DFT results

Crystal & Symmetry & Case & Functional & Remark & Result \\
\hline
alpha-Al₂O₃ & R-3c & aluminum vacancy defect (VAl), lowest-energy structure taken separately for each charge & HSEsol & not checked against measurements & ε(-3/-2) − Ev 1.84 eV; pressure coefficient of the (-2/-3) charge transition level with respect to the valence band edge 8 meV/GPa; ∂(E_CBM − ε(-2/-3))/∂P 42 meV/GPa \\
interstitial H in amorphous InGaZnO4 (cooled at 270 K/ps) & - & 168-atom sample no. 1, Fermi level at the conduction band minimum, against ½H2 & r²SCAN & a learned potential made the glass; the activation energy is too high, to judge by measurements & E_f + Em (lowest formation energy, long-range migration barrier), q = +1 0.27 eV \\
gaseous CH3CF3 & - & name: 1,1,1-trifluoroethane & CCSD(T)//ωB97X-D3(BJ) & - & vertical ionization energy 14.02 eV; adiabatic ionization energy 12.44 eV \\
(La, P) co-doped monoclinic Hf₀.₅Zr₀.₅O₂ (P21/c) with 6.25% La and 6.25% P on the cation sites & - & 0 GPa, Hf₁₄Zr₁₄La₂P₂O₆₄ quasirandom supercell, single configuration & r2SCAN+rVV10 & - & mean Bader charge on La atoms 2.15 e; mean Bader charge on Hf atoms 2.72 e; mean Bader charge on Zr atoms 2.68 e; mean Bader charge on P atoms 3.87 e; mean Bader charge on O atoms -1.37 e \\
amorphous Si₂N₂O with 1.7 × 10¹⁴ NH₂/cm², 3.4 × 10¹⁴ OH/cm² and 3.4 × 10¹⁴ NH/cm² & - & etch step (*NH)2(*O)Si(OH) + HF(g) + NH3(g) → (*NH)(*O)SiF(OH) + *NH2 + NH3(g) (HF breaking the Si-N back bond, with NH3 as the proton's relay), site: Si, initial bonds: O 1.62 Å, O 1.66 Å, N 1.70 Å, N 1.73 Å, bond broken: 1.73 Å, cell area: 1.18 nm² & r2SCAN+rVV10 & one patch of a glass that a learned potential made; one site of one small amorphous model; the surface is metastable, as it has a lower form & Si-F distance at the transition state (a bond that the reaction forms) 1.94 Å; N-H distance at the transition state (a bond that the reaction forms, shorter of two) 1.05 Å; N-H distance at the transition state (a bond that the reaction forms, longer of two) 2.14 Å; scissile F–H bond length in the transition structure 1.58 Å; scissile N–H bond length in the transition structure 1.03 Å; scissile Si–N bond length in the transition structure 1.77 Å \\
gas-phase ion-pair formation e⁻ + TiCp(NH2)3 → Ti(NH2)3⁺ + Cp⁻ + e⁻ & - & - & r2SCAN-D4//ωB97X-D3(BJ) & not checked against measurements & thermodynamic threshold energy at 0 K 7.82 eV \\
gas-phase reaction Ru(C2H5)Cp(CO) + SiH3OH → RuH(OSiH3)(C2H5)Cp(CO) & - & second reactant: a molecular model of a lone silanol, in its smallest model; surface modeled: silica & ωB97X-D3(BJ) & a species has a lower, rearranged form & hydrogen–oxygen distance across the broken bond in the product 2.31 Å; product Mayer bond order for the broken hydrogen–oxygen bond 0.00; new Ru–H bond length in the product 1.58 Å; Mayer bond index for the Ru-H bond formed in the product 0.76; new Ru–O bond length in the product 2.05 Å; Mayer bond index for the Ru-O bond formed in the product 0.63 \\
adlayer of dmap on Cu(111) & - & 1.41 nm² cell, dmap: 1-dimethylamino-2-propoxide & r2SCAN+rVV10//rev-vdW-DF2 & not checked against measurements & average formation energy ΔE_form per adsorbed species at 0.7 adsorbates/nm², with gaseous CH₄, H₂O, NH₃ and H₂ as references 3.68 eV; average formation energy ΔE_form per adsorbed species at 1.4 adsorbates/nm², with gaseous CH₄, H₂O, NH₃ and H₂ as references 3.79 eV; average formation energy ΔE_form per adsorbed species at 2.1 adsorbates/nm², with gaseous CH₄, H₂O, NH₃ and H₂ as references 3.95 eV; average formation energy ΔE_form per adsorbed species at 2.8 adsorbates/nm², with gaseous CH₄, H₂O, NH₃ and H₂ as references 4.21 eV; average formation energy ΔE_form per adsorbed species at 4.3 adsorbates/nm², with gaseous CH₄, H₂O, NH₃ and H₂ as references 4.63 eV; average formation energy ΔE_form per adsorbed species at 5.0 adsorbates/nm², with gaseous CH₄, H₂O, NH₃ and H₂ as references 4.89 eV \\